DFT results

Compound	Space group	Method	Largest long-lived d-shell local moment in the paramagnetic state [μB]	Instantaneous d-shell moment (maximum over sites) [μB]	Effective mass enhancement
monoclinic Ni3Cu7	C2/m	PBEsol+DMFT	0.197	0.974	1.498